When orthorhombic Ba2Zn3In5 [Ibam, orthorhombic] is calculated with r²SCAN, the ωp is 4.42 eV, the root-mean-square Fermi velocity is 7.18 ×10⁵ m/s, the λ × ρ0 is 19.3 ×10⁻¹⁶ Ω m², the min. plasma freq. is 4.11 eV, the ωp,max is 4.59 eV and the figure of merit ρλ along the optimal transport axis is 17.9 ×10⁻¹⁶ Ω m².
When cubic Mg2NiRh [Fm-3m, cubic] is calculated with r²SCAN, the ωp is 5.59 eV, the root-mean-square Fermi velocity is 6.17 ×10⁵ m/s and the λ × ρ0 is 11.0 ×10⁻¹⁶ Ω m².
We ran r²SCAN on trigonal Zr3InCN [P-3m1, trigonal] and found that its ωp is 2.78 eV, its root-mean-square Fermi velocity is 3.34 ×10⁵ m/s, its λ × ρ0 is 24.3 ×10⁻¹⁶ Ω m², its min. plasma freq. is 1.47 eV, its ωp,max is 3.25 eV and its figure of merit ρλ along the optimal transport axis is 18.0 ×10⁻¹⁶ Ω m².
When orthorhombic Pd14AuGe [Amm2, orthorhombic] is calculated with r²SCAN, the ωp is 3.34 eV, the root-mean-square Fermi velocity is 2.34 ×10⁵ m/s, the λ × ρ0 is 12.4 ×10⁻¹⁶ Ω m², the min. plasma freq. is 2.69 eV, the ωp,max is 3.68 eV and the figure of merit ρλ along the optimal transport axis is 10.4 ×10⁻¹⁶ Ω m².
When monoclinic Y6PdTe5 [C2/m, monoclinic] is calculated with r2SCAN+rVV10, the ωp is 1.55 eV, the root-mean-square Fermi velocity is 2.88 ×10⁵ m/s, the λ × ρ0 is 63.4 ×10⁻¹⁶ Ω m², the min. plasma freq. is 1.43 eV, the ωp,max is 1.74 eV and the figure of merit ρλ along the optimal transport axis is 49.2 ×10⁻¹⁶ Ω m².
When Zr2Ti2Zn [C2/c] is calculated with r²SCAN, the ωp is 1.67 eV, the root-mean-square Fermi velocity is 1.48 ×10⁵ m/s, the λ × ρ0 is 28.1 ×10⁻¹⁶ Ω m², the min. plasma freq. is 1.54 eV, the ωp,max is 1.87 eV and the figure of merit ρλ along the optimal transport axis is 22.3 ×10⁻¹⁶ Ω m².
We ran r²SCAN on orthorhombic CuMg3Sn2S8 [Imm2, orthorhombic] and found that its ωp is 1.21 eV, its root-mean-square Fermi velocity is 1.82 ×10⁵ m/s, its λ × ρ0 is 65.7 ×10⁻¹⁶ Ω m², its min. plasma freq. is 1.16 eV, its ωp,max is 1.26 eV and its figure of merit ρλ along the optimal transport axis is 60.9 ×10⁻¹⁶ Ω m².
When tetragonal La2CuSb4 [P-4m2, tetragonal] is calculated with r2SCAN+rVV10, the ωp is 4.62 eV, the root-mean-square Fermi velocity is 7.96 ×10⁵ m/s, the λ × ρ0 is 20.0 ×10⁻¹⁶ Ω m², the min. plasma freq. is 1.36 eV, the ωp,max is 5.57 eV and the figure of merit ρλ along the optimal transport axis is 13.9 ×10⁻¹⁶ Ω m².
We ran r²SCAN on hexagonal FeIrGa [P-62m, hexagonal] and found that its ωp is 3.93 eV, its root-mean-square Fermi velocity is 4.81 ×10⁵ m/s, its λ × ρ0 is 17.3 ×10⁻¹⁶ Ω m², its min. plasma freq. is 3.79 eV, its ωp,max is 4.20 eV and its figure of merit ρλ along the optimal transport axis is 12.0 ×10⁻¹⁶ Ω m².
When Rh3Ga5 [P-1] is calculated with r²SCAN, the ωp is 1.84 eV, the root-mean-square Fermi velocity is 2.84 ×10⁵ m/s, the λ × ρ0 is 47.5 ×10⁻¹⁶ Ω m², the min. plasma freq. is 1.62 eV, the ωp,max is 2.04 eV and the figure of merit ρλ along the optimal transport axis is 40.4 ×10⁻¹⁶ Ω m².
We ran r²SCAN on orthorhombic InSe2 [Cmcm, orthorhombic] and found that its ωp is 3.23 eV, its root-mean-square Fermi velocity is 7.80 ×10⁵ m/s, its λ × ρ0 is 44.3 ×10⁻¹⁶ Ω m², its min. plasma freq. is 0.75 eV, its ωp,max is 5.35 eV and its figure of merit ρλ along the optimal transport axis is 18.5 ×10⁻¹⁶ Ω m².
We ran r²SCAN on tetragonal Ti5Ru4Rh [P4/mmm, tetragonal] and found that its ωp is 3.81 eV, its root-mean-square Fermi velocity is 4.50 ×10⁵ m/s, its λ × ρ0 is 16.2 ×10⁻¹⁶ Ω m², its min. plasma freq. is 3.17 eV, its ωp,max is 4.09 eV and its figure of merit ρλ along the optimal transport axis is 13.8 ×10⁻¹⁶ Ω m².
We ran r²SCAN on hexagonal TbPdSb [P63/mmc, hexagonal] and found that its ωp is 1.83 eV, its root-mean-square Fermi velocity is 2.81 ×10⁵ m/s, its λ × ρ0 is 58.3 ×10⁻¹⁶ Ω m², its min. plasma freq. is 1.24 eV, its ωp,max is 2.06 eV and its figure of merit ρλ along the optimal transport axis is 49.9 ×10⁻¹⁶ Ω m².
When La3Pd2Sn7 [Cmmm] is calculated with r²SCAN, the ωp is 3.27 eV, the root-mean-square Fermi velocity is 5.69 ×10⁵ m/s, the λ × ρ0 is 28.8 ×10⁻¹⁶ Ω m², the min. plasma freq. is 2.29 eV, the ωp,max is 4.00 eV and the figure of merit ρλ along the optimal transport axis is 19.7 ×10⁻¹⁶ Ω m².
When tetragonal ZrMnPt2 [I4/mmm, tetragonal] is calculated with r²SCAN, the ωp is 2.10 eV, the root-mean-square Fermi velocity is 3.46 ×10⁵ m/s, the λ × ρ0 is 41.2 ×10⁻¹⁶ Ω m², the min. plasma freq. is 2.06 eV, the ωp,max is 2.18 eV and the figure of merit ρλ along the optimal transport axis is 40.3 ×10⁻¹⁶ Ω m².
We ran r2SCAN+rVV10 on monoclinic Y6GeTe5 [C2/m, monoclinic] and found that its ωp is 3.49 eV, its root-mean-square Fermi velocity is 5.41 ×10⁵ m/s, its λ × ρ0 is 22.8 ×10⁻¹⁶ Ω m², its min. plasma freq. is 3.32 eV, its ωp,max is 3.58 eV and its figure of merit ρλ along the optimal transport axis is 21.4 ×10⁻¹⁶ Ω m².
We ran r²SCAN on tetragonal YScAg4 [P4/mmm, tetragonal] and found that its ωp is 4.22 eV, its root-mean-square Fermi velocity is 5.83 ×10⁵ m/s, its λ × ρ0 is 17.3 ×10⁻¹⁶ Ω m², its min. plasma freq. is 3.67 eV, its ωp,max is 4.48 eV and its figure of merit ρλ along the optimal transport axis is 15.9 ×10⁻¹⁶ Ω m².
We ran r²SCAN on orthorhombic LaSc4S6 [Cmcm, orthorhombic] and found that its ωp is 3.03 eV, its root-mean-square Fermi velocity is 4.40 ×10⁵ m/s, its λ × ρ0 is 24.8 ×10⁻¹⁶ Ω m², its min. plasma freq. is 0.98 eV, its ωp,max is 3.73 eV and its figure of merit ρλ along the optimal transport axis is 16.9 ×10⁻¹⁶ Ω m².
When monoclinic Sr2CaBiO6 [C2/m, monoclinic] is calculated with r²SCAN, the ωp is 0.83 eV, the root-mean-square Fermi velocity is 0.87 ×10⁵ m/s, the λ × ρ0 is 69.0 ×10⁻¹⁶ Ω m², the min. plasma freq. is 0.78 eV, the ωp,max is 0.90 eV and the figure of merit ρλ along the optimal transport axis is 56.2 ×10⁻¹⁶ Ω m².
When rhombohedral V2Co3Ga2 [R-3m, rhombohedral] is calculated with r²SCAN, the ωp is 3.07 eV, the root-mean-square Fermi velocity is 3.51 ×10⁵ m/s, the λ × ρ0 is 20.2 ×10⁻¹⁶ Ω m², the min. plasma freq. is 2.83 eV, the ωp,max is 3.50 eV and the figure of merit ρλ along the optimal transport axis is 16.7 ×10⁻¹⁶ Ω m².
We ran r²SCAN on monoclinic Y5Si4 [P21/c, monoclinic] and found that its ωp is 1.82 eV, its root-mean-square Fermi velocity is 2.30 ×10⁵ m/s, its λ × ρ0 is 36.8 ×10⁻¹⁶ Ω m², its min. plasma freq. is 1.47 eV, its ωp,max is 2.07 eV and its figure of merit ρλ along the optimal transport axis is 29.8 ×10⁻¹⁶ Ω m².
We ran r²SCAN on tetragonal LaMgMnGe2 [I-4m2, tetragonal] and found that its ωp is 3.20 eV, its root-mean-square Fermi velocity is 5.41 ×10⁵ m/s, its λ × ρ0 is 27.5 ×10⁻¹⁶ Ω m², its min. plasma freq. is 2.81 eV, its ωp,max is 3.85 eV and its figure of merit ρλ along the optimal transport axis is 18.8 ×10⁻¹⁶ Ω m².
We ran r²SCAN on orthorhombic CuAu4Sn [Pmmm, orthorhombic] and found that its ωp is 7.00 eV, its root-mean-square Fermi velocity is 11.0 ×10⁵ m/s, its λ × ρ0 is 11.5 ×10⁻¹⁶ Ω m², its min. plasma freq. is 6.60 eV, its ωp,max is 7.27 eV and its figure of merit ρλ along the optimal transport axis is 10.4 ×10⁻¹⁶ Ω m².
We ran r2SCAN+rVV10 on PaHSeI [R3m] and found that its ωp is 0.70 eV, its root-mean-square Fermi velocity is 0.97 ×10⁵ m/s, its λ × ρ0 is 114 ×10⁻¹⁶ Ω m², its min. plasma freq. is 0.40 eV, its ωp,max is 0.81 eV and its figure of merit ρλ along the optimal transport axis is 94.4 ×10⁻¹⁶ Ω m².